First-principles data

BaHSeBr (P63mc)
functional: r²SCAN
ΔH_f: -1.56 eV/atom

ScCsTe2O8 (P-3m1)
functional: HSE
ΔH_f: -1.62 eV/atom